Simulation summary

CoNiTi2O6 (R3) was studied in MACE-MPA-0 (machine-learned potential), where its lowest optical phonon at the zone centre (negative if imaginary) equals 129.3 cm⁻¹.
Pb2HfSnO6 (Pmm2) was studied in SevenNet-l3i5 (machine-learned potential), where its formation energy equals -2.0 eV per atom.
Within PBE, MnSe (manganese(II) selenide) (Pmc21) (-1% uniaxial strain along [100]) is found to have a largest spin moment on one atom of 4.427 μB.
Within PBEsol, Si2CSn (Pmm2) (remark: without LO-TO splitting) is found to have a highest zone-center phonon frequency of 742 cm⁻¹.
BaTiTe3 (P63/mmc) was studied in PBE, where its formation energy equals -1.1 eV per atom.
Within r2SCANh, HfNCl (R-3m) is found to have a calculated band gap of 3.2 eV. As measured, it has a band gap of 3.5 eV (β, indirect, approximate).
Within PBE, Ti2TaWRu4 (P4/mmm) is found to have a density of states within about 0.2 eV of the Fermi level of 1.249 states/eV per atom.
C15 SrPt2 was studied in r²SCAN, where its volume equals 20 Å³ per atom.
Within rSCAN, Hf3ZrN4 (R-3m) is found to have a calculated band gap of 0.0 eV.
ZrN (zirconium mononitride) (P63/mmc) (-4.5% biaxial strain in the (0001) plane) was studied in PBEsol, where its lowest optical phonon at the zone centre (negative if imaginary) equals 197.3 cm⁻¹.
TiNbCo4 (F-43m) (-3% biaxial strain in the (110) plane) was studied in PBEsol, where its volume equals 11 Å³ per atom.
TiNb3Mo2C3 (P3m1) was studied in PBE, where its formation energy equals -0.5 eV per atom.
Within LDA, Zr5Te2Se2 (C2/m) (-1% biaxial strain in the (100) plane) is found to have a calculated band gap of 0.0 eV.
RuCu (P-6m2) was studied in PBE, where its density of states within about 0.2 eV of the Fermi level equals 1.314 states/eV per atom and its mean Fermi velocity equals 3.478 10⁵ m/s.
Cd4SeTe3 (P1) (Cm order with 42% unlike pairs) was studied in WC, where its calculated band gap equals 0.4 eV.
Within PBEsol, HgMgSeTe (P4/mmm) is found to have a density of states within about 0.2 eV of the Fermi level of 0.259 states/eV per atom and a mean Fermi velocity of 7.553 10⁵ m/s.
Within PBE, HfSnO4 (P2/c) is found to have a hole mass (harmonic mean over directions) of 2.078 m_e.
Within PET-OMAD-S (machine-learned potential), Hf3ZrO8 (I-42m) is found to have a volume of 11 Å³ per atom.
Within PBE, Ga2O3 (R-3c) (on the lattice of Al2O3) is found to have a mean distance to the nearest neighbour of 1.865 Å and a mean distance from the Ga site to its 6 nearest neighbours of 1.939 Å.
CdSnZnO3 (P4mm) was studied in PBE+D3(BJ) (remark: doubtful: the gap is so narrow that the bands may be inverted), where its hole mass (harmonic mean over directions) equals 0.847 m_e.
Within PBEsol, AlB2-type zirconium diboride (P6/mmm) (-3.6% biaxial strain in the (0001) plane) is found to have a density of states within about 0.2 eV of the Fermi level of 0.092 states/eV per atom.
Within WC, InYN2 (R3m) is found to have a mean electron effective mass of 0.14 electron masses.
Within MACE-MPA-0 (machine-learned potential), SnZnO2 (C2/m) is found to have a formation energy of -1.2 eV per atom.
Within PBE+rVV10L, Sn3Se4Te2 (C2/m) (at 1.5 GPa) (remark: doubtful) is found to have a density of states within about 0.2 eV of the Fermi level of 0.136 states/eV per atom.